First-principles data

[MACE-MPA-0+D3(BJ) (machine-learned potential)] trigonal H₂AsPZrO₆ (P3m1, #156) (remark: doubtful: the cell and its end members may not have kept one structure): mixing energy relative to H₂P₂ZrO₆ and H₂As₂ZrO₆ in the P3̄m1 structure = 3.430 meV atom⁻¹